Simulation summary

compound  space group  method  bulk modulus [GPa]
Ga2PoS4  I4/m, tetragonal  DFT (PBEsol)  21
Cu6MoZn  P4/mmm, tetragonal  DFT (PBEsol)  170
AsGaIn2N2  P3m1, trigonal  DFT (PBEsol)  103
AgCd2Ga  R3m, rhombohedral  PET-MAD-S 1.6 (machine-learned potential)  62